First-principles data

formula; space group; system; functional; remark; result
KHgTlTe; F-43m; (110) surface, 11.3 Å slab; r2SCAN meta-GGA; doubtful: the cells may differ in a second way, such as a distortion that only some of them made, so their differences needn't come from the stated change; conduction band minimum below the vacuum level 2.48 eV
Cd4SeTe3; P-4m2; neutral Te vacancy (site 2 of 2), 32-atom cell; HSE06 hybrid DFT; -; "computed widest DOS gap near the Fermi level EF 1.495 eV; computed gap between the highest occupied and lowest unoccupied levels 1.495 eV"
Zn2Ge2SbP3; C2; -; DFT (PBEsol); -; bulk elastic modulus 73 GPa
MgAu5Cu4; P4/mmm; -; r2SCAN meta-GGA; -; volume 15.1 Å^3/atom
SrZn2P2; I4/mmm; Ag substituting for Zn, 1 in 10; DFT (PBEsol); -; energy of substitution 0.64 eV
InS; R-3m; sheet, 1 layer; r2SCAN+D3(BJ)-ATM+SOC; -; conduction band minimum below the vacuum level 4.41 eV
ScSbO4; P21/c; (001) surface, 7.9 Å slab; r2SCAN meta-GGA; -; computed min. direct gap 2.649 eV
Pb3CdSSe3; -; sheet; HSE06 hybrid DFT; doubtful; IP 4.94 eV
AuZn4Ga; P4/mmm; (110) surface, 9.7 Å slab; r2SCAN+SOC; -; γ_surf 0.51 J m-2
TaNb2VN4; P-6m2; neutral tantalum antisite on the vanadium site (Ta_V), 32-atom cell, μi = μi(pure element); HSE06 hybrid DFT; doubtful: it includes the strain energy of another functional's geometry; ΔEf -0.63 eV
Zr4WZn3; P4/mmm; -; DFT (PBEsol); without LO-TO splitting; highest optical phonon frequency at Γ 212 cm-1
RhCo3Ni2; P3m1; (11-20) surface, 5.1 Å film; HSE06 hybrid DFT; doubtful: the run may have ended in a false, metastable or unconverged electronic or spin state; net magnetization 1.51 μB per atom